Pb2IBrF2 (space group P4mm) | optB86b-vdW | magnetic moment: 0.0 μB per atom
PdPt8Sn7S8 (space group P1) | r2SCAN | magnetic moment: 0.0 μB per atom
γ-CuCl | r2SCAN+rVV10 | magnetic moment: 0.0 μB per atom
PuCu6Ga6 (space group Immm) | r2SCAN | magnetic moment: 0.0 μB per atom
Ba5Si2N6 (space group P212121) | r2SCAN | magnetic moment: 0.0 μB per atom
Y15NiGe16O56 (space group Cm) | r2SCAN (remark: the magnetic order is undecided) | magnetic moment: 0.0 μB per atom
TiS5 (space group Cmcm) | r2SCAN+D4 | magnetic moment: 0.0 μB per atom
perovskite LuGaO3 (space group Pnma) | r2SCAN | magnetic moment: 0.0 μB per atom
SrHfGeO5 (space group C2/c) | r2SCAN | magnetic moment: 0.0 μB per atom
NaScP2S6 (space group P-31c) | HSE06 | magnetic moment: 0.0 μB per atom
La2NiS (space group C2/m) | r2SCAN+rVV10 | magnetic moment: 0.0 μB per atom
Ca3Pt3Ga (space group Cmcm) | revTPSS | magnetic moment: 0.0 μB per atom
Ba3Ru2O9 (space group R-3m) | r2SCAN | magnetic moment: 0.0 μB per atom
Bi3AsSe3 (space group P21/m) | r2SCAN | magnetic moment: 0.0 μB per atom
IrCuGa2 (space group Fm-3m) | r2SCAN | magnetic moment: 0.0 μB per atom
Sr4BiRuV6O22 (space group P1) | r2SCAN (remark: the magnetic order is undecided) | magnetic moment: 0.0 μB per atom
Gd2W4O15 (space group P21/c) | BEEF-vdW (remark: the magnetic order is undecided) | magnetic moment: 0.0 μB per atom
chalcopyrite ZnGeSb2 | HSE06+D3 | magnetic moment: 0.0 μB per atom
Li3MnGa4 (space group I4/mmm) | r2SCAN | magnetic moment: 0.0 μB per atom
LaPdHg (space group P-62m) | r2SCAN | magnetic moment: 0.0 μB per atom
Ba3Ga3SbSi2O14 (space group P321) | HSE06 | magnetic moment: 0.0 μB per atom
LiNiIn4 (space group I4/mcm) | r2SCAN+rVV10 | magnetic moment: 0.0 μB per atom
AgCdInSe3 (space group I-42d) | r2SCAN+rVV10 | magnetic moment: 0.0 μB per atom
marcasite-type RuSb2 (space group Pnnm) | r2SCANh | magnetic moment: 0.0 μB per atom